Calculated properties

Compound, Symmetry, Case, Method, Remark, Defect formation energy [eV]
Mg2Ag3In3 intermetallic, P-6m2, "neutral Ag-on-Mg antisite (Ag_Mg) (site 2 of 2), relative to the pure elements, supercell of 24 atoms", DFT-PBEsol, doubtful: it includes the strain energy of another functional's geometry, 0.47
Pt8GeSi3, C2/m, "neutral Ge-on-Si antisite (Ge_Si) (site 2 of 2), relative to the pure elements, supercell of 24 atoms", PET-OMat-S (machine-learned potential), -, 0.96
HfTiO4 (hafnium titanium oxide), C2/m, "neutral Hf monovacancy (V_Hf), relative to the pure elements, supercell of 36 atoms", PET-OMat-S (machine-learned potential), -, 16.54
Y2TaNbO8, C2, "neutral O vacancy (site 4 of 4), 24-atom cell, from the pure elements", MACE-MPA-0 (machine-learned potential), -, 6.22
HfZrC2 (hafnium zirconium carbide), Pmmn, "neutral Hf monovacancy (V_Hf), relative to the pure elements, supercell of 32 atoms", DFT-PBE, doubtful: it includes the strain energy of another functional's geometry, 9.18
GaBN2, P3m1, "neutral N vacancy (next to 3 B and 1 Ga), 36-atom cell, from the pure elements", DFT-r2SCAN, -, 4.22
Hf2ZrTiO8 (hafnium zirconium titanium oxide), I-4, "neutral Hf monovacancy (V_Hf) (4-fold site), relative to the pure elements, supercell of 24 atoms", PET-OMat-S (machine-learned potential), -, 16.14
dhcp Al, P6_3/mmc, "neutral Al vacancy (V_Al) (site 2 of 2), relative to the pure elements, supercell of 48 atoms", DFT (LDA), doubtful: it includes the strain energy of another functional's geometry, 0.66
In2GaAs3, Cm, "neutral Ga-on-As antisite (next to 2 Ga and 2 In), under -1% of biaxial strain in the (001) plane, 30-atom cell, from the pure elements", DFT (LDA), doubtful: it includes the strain energy of another functional's geometry, 1.57
Ga3PO7, R3m, "neutral O interstitial, 33-atom cell, from the pure elements", DFT-PBE, doubtful: it includes the strain energy of another functional's geometry, 2.52
Tl2Ga2SeTe3, Fmm2, "neutral Te vacancy (site 2 of 2), 32-atom cell, from the pure elements", DFT (LDA), doubtful: it includes the strain energy of another functional's geometry, 2.01
Hf5CN4, I4/m, "neutral interstitial H atom (H_i), relative to the pure elements, supercell of 30 atoms", DFT-PBEsol, doubtful: it includes the strain energy of another functional's geometry, 1.31
WVN2, P63/mmc, "neutral W vacancy, 32-atom cell, from the pure elements", DFT-PBEsol, doubtful: it includes the strain energy of another functional's geometry, 1.35
GeSi3, P3m1, "neutral Si monovacancy (V_Si) (site 2 of 9), 48-atom cell, Si-rich growth conditions", DFT-PBEsol, doubtful, 2.39
InGa2As3, P1, "neutral Ga vacancy (site 3 of 4), 24-atom cell, from the pure elements", PBE+D3(BJ), doubtful: it includes the strain energy of another functional's geometry, 2.43
vacancy-ordered double perovskite Cs2SnBr6, -, "neutral Cs monovacancy (V_Cs), relative to the pure elements, supercell of 36 atoms", PET-OMat-S (machine-learned potential), -, 4.47
cubic AlAs, -, "neutral interstitial Cu atom (Cu_i), 54-atom cell, As-rich growth conditions", MACE-MPA-0 (machine-learned potential), -, 1.03
Ge4SSe7, C2, "neutral S-on-Se antisite (S_Se) (site 3 of 4), relative to the pure elements, supercell of 36 atoms", r²SCAN+rVV10, doubtful: it includes the strain energy of another functional's geometry, -0.19
CoNi3Si8, Cmmm, "neutral Si vacancy (next to 2 Co, 2 Ni and 6 Si), 24-atom cell, from the pure elements", DFT-r2SCAN, doubtful: it includes the strain energy of another functional's geometry, 1.78
TaCu, R-3m, "neutral Cu-on-Ta antisite, 32-atom cell, Cu-rich", SevenNet-l3i5 (machine-learned potential), -, -0.03
HfZr3O8, Amm2, "neutral O vacancy (site 1 of 6), 24-atom cell, from the pure elements", MACE-MPA-0 (machine-learned potential), -, 5.70
AuGaAl intermetallic, I-4m2, "neutral Ga-on-Au antisite (Ga_Au), (001) biaxial strain ε = +4.5%, 24-atom cell, relative to the pure elements", rev-vdW-DF2, doubtful: it includes the strain energy of another functional's geometry, 1.09
rutile-type NiF2, -, "neutral interstitial H atom (H_i), 24-atom cell, F-rich growth conditions", DFT-PBEsol, -, 1.09
A15 Nb3Ge, -, "neutral Nb monovacancy (V_Nb), 32-atom cell, Ge-rich growth conditions", DFT-PBEsol, doubtful: it includes the strain energy of another functional's geometry, 1.60